Task: estimate the DFT-LDA result for SnGeSe2 (Cm).
Answer: formation energy referenced to the I4/m phases of GeSe and SnSe 5.917 meV/atom